Formula; Case; Functional; Remark; Partial charge of the reacting O atom at the transition state from Bader analysis [e]; Partial charge of the reacting P atom at the transition state from Bader analysis [e]
SiOCH, modeled as methylated amorphous SiO2 with 2.8 Si-CH3 and 1.4 OH per nm²; reaction O-H* + PH3 → O-PH2* + H2, lateral cell area: 1.45 nm²; r2SCAN+rVV10; "one patch of a glass that a learned potential made; the slab may have a lower form"; -1.44; 1.54